DFT results

With r²SCAN, we obtain for Y4BiSeS2 in #10 a wavelength (dip in reflectance) of 520 nm and a reflectance (dip in reflectance) of 28 %.

With r²SCAN, we obtain for Y6Zn23 in #225 a wavelength (dip in reflectance) of 490 nm and a reflectance (dip in reflectance) of 56 %.

With r²SCAN, we obtain for SnVSe2 in #187 a wavelength (dip in reflectance) of 490 nm and a reflectance (dip in reflectance) of 39 %.

Calculations on HfTiMoCu in #216 with r²SCAN yield a wavelength (dip in reflectance) of 480 nm and a reflectance (dip in reflectance) of 47 %.

With r²SCAN, we obtain for Fe5Rh in #123 a wavelength (dip in reflectance) of 470 nm and a reflectance (dip in reflectance) of 53 %.

With r²SCAN, we obtain for TaAu5 in #123 a wavelength (dip in reflectance) of 480 nm and a reflectance (dip in reflectance) of 46 %.

With r²SCAN, we obtain for CaLaRh2In4 in #38 a wavelength (dip in reflectance) of 520 nm and a reflectance (dip in reflectance) of 45 %.

With r²SCAN, we obtain for Mo3OsBe8 in P3m1 a wavelength (dip in reflectance) of 490 nm and a reflectance (dip in reflectance) of 55 %.

With r²SCAN, we obtain for Mg5CuAg6 in #71 a wavelength (dip in reflectance) of 570 nm and a reflectance (dip in reflectance) of 62 %.

With r²SCAN, we obtain for HfNiPd in #107 a wavelength (dip in reflectance) of 520 nm and a reflectance (dip in reflectance) of 36 %.

Calculations on SrPt2B2C in #139 with r²SCAN yield a wavelength (dip in reflectance) of 430 nm and a reflectance (dip in reflectance) of 43 %.

With r²SCAN, we obtain for Mg6Rh2Cu in #164 a wavelength (dip in reflectance) of 560 nm and a reflectance (dip in reflectance) of 51 %.